crystal, system, method, result
monoclinic (P21/c) Hf0.5Zr0.5O2 with Ba on 3.12% of the cation sites and compensating vacancies on 1.56% of the O sites, "clamped to the polar phase's (001) plane at -2% biaxial strain, in its own lowest orientation, one quasi-random Zr16Hf15BaO63 cell", r²SCAN+rVV10, average Bader charge of Ba 1.52 e
monoclinic (P21/c) Hf0.5Zr0.5O2 with Ba on 6.25% of the cation sites and compensating vacancies on 3.12% of the O sites, "clamped to the polar phase's (001) plane at 0% biaxial strain, in its own lowest orientation, one quasi-random Hf15Zr15Ba2O62 cell", r²SCAN+rVV10, average Bader charge of Ba 1.54 e; average Bader charge of Hf 2.71 e; average Bader charge of Zr 2.67 e; average Bader charge of O -1.35 e